DFT results

compound & space group & case & functional & atomic volume [Å³/atom] \\
\hline
Mg₃Zr₂ intermetallic & R3̄m & +2% biaxial strain in the (0001) plane & rVV10 & 24.0 \\
cobalt(III) phosphate (CoPO₄) & C2/m & - & r²SCAN+D3(BJ) & 9.4 \\
Ta3W6NbMo2 & Immm & - & HSEsol & 16.0 \\
CsInBr₂ (cesium indium bromide) & R3̄m & - & CHGNet 0.3.0 (machine-learned potential) & 43.7 \\